First-principles data

Compound; Case; Method; Remark; Result
(101) surface of α-cristobalite SiO2 bearing 2.4 trimethylsiloxy and 2.4 OH groups per square nanometer; "C atom (in a molecule with no bond to the surface; bonded to 3 H and C; 0.5 Å below the adsorbate-free surface's top heavy atom) of intact adsorbed Hf(MeCp)2Me(OMe), coverage 0.61 per nm²"; PBEsol ΔSCF on r2SCAN+rVV10 geometries; "not checked against measurements; one of several forms of this termination"; core-level C 1s binding-energy shift (relative to C bonded to 3 H and C in gaseous Hf(MeCp)2Me(OMe), 1.50 Å from its heavy neighbour) -1.47 eV
amorphous HfO2 surface at a coverage of 6.7 F atoms per nm²; "C atom (bonded to 3 H and Al; C-Al 1.99 Å) of intact adsorbed AlMe3, coverage 0.84 per nm²"; HSE06 ΔSCF on r2SCAN+rVV10 geometries; "not checked against measurements; one small patch, and a learned potential made the glass; the surface is metastable, as it has a lower form"; C 1s binding energy shift relative to C bonded to 3 H and Al in gas-phase trimethylaluminum -0.69 eV